According to r²SCAN, CsTi4Ru10Al4As2 [I4/mmm] has a net magnetic moment μ of 0.00 Bohr magnetons per atom.

According to GGA-PBEsol, CsRh4GeSiAs [Pmmm] has a net magnetic moment μ of 0.00 Bohr magnetons per atom.

At the r²SCAN level, ScCo [Pm-3m] shows a net magnetic moment μ of 0.00 Bohr magnetons per atom.

According to r2SCAN+rVV10, BaSc2Se4 [Pnma] has a net magnetic moment μ of 0.00 Bohr magnetons per atom.

At the r²SCAN level, Li6Ba8Mg2NF23 [I4/mmm] shows a net magnetic moment μ of 0.00 Bohr magnetons per atom.

At the GGA-PBEsol level, In6Zr9N13 [P-3m1] shows a net magnetic moment μ of 0.00 Bohr magnetons per atom.

At the r2SCANh level, MgAu2P2S6 [C2/m] shows a net magnetic moment μ of 0.00 Bohr magnetons per atom.

At the r²SCAN level, CuAuAl2O4 [P-6m2] shows a net magnetic moment μ of 0.00 Bohr magnetons per atom.

According to r²SCAN, TlBiMoO5 [P-1] has a net magnetic moment μ of 0.00 Bohr magnetons per atom.

At the HSE06+D3 level, TlAl7P8S32 [P-4] shows a net magnetic moment μ of 0.00 Bohr magnetons per atom.

According to r2SCAN+rVV10, Hg(OH)F [P212121] has a net magnetic moment μ of 0.00 Bohr magnetons per atom.

At the r²SCAN level, NaCa14Ru(O2)16 [Imm2] (remark: the magnetic order is undecided) shows a net magnetic moment μ of 0.06 Bohr magnetons per atom.